Computed values

According to rev-vdW-DF2, the (11-20) surface of CaYPt4Sn2 (space group P-6m2, hexagonal) (11.3 Å film) has a work function of 4.12 eV.
At the MS-PBEl level, the (10-10) surface of CsNiI3 (space group P63/mmc, hexagonal) (20.5 Å film) (remark: not the ground state; doubtful: it includes the strain energy of another functional's geometry) shows a surface energy of 0.05 J/m².
At the HSE06 level, manganese substituting for tantalum (Mn_Ta) (3-fold site) in Ba5Ta4O15 (space group P-3m1, trigonal) (1 in 4) shows a net spin moment of the cell of 2 μB and a largest spin moment on one atom of 2.319 μB.
At the SCAN+rVV10 level, Ta5VPt2 (space group P-4m2, tetragonal) shows a net magnetic moment of 0.10 μB per atom.
According to OFR2, La4Ag6CuNi (space group Fmm2, orthorhombic) (remark: doubtful: it includes the strain energy of another functional's geometry) has a formation energy of -0.25 eV per atom.
At the HSE03 level, Ra2SrPtO6 (space group Fm-3m, cubic) shows a density of states within about 0.2 eV of the Fermi level of 0.998 states/eV per atom.
At the r2SCAN level, a neutral indium vacancy (V_In) in YSc2InN4 (space group Cmmm, orthorhombic) (32-atom cell) shows a net spin moment of the cell of 2.996 μB and a largest spin moment on one atom of 0.411 μB.
According to HSE06, the (11-20) surface of WTi2SiC4 (space group P3m1, trigonal) (4.8 Å film) has a theoretical smallest direct gap of 0.704 eV.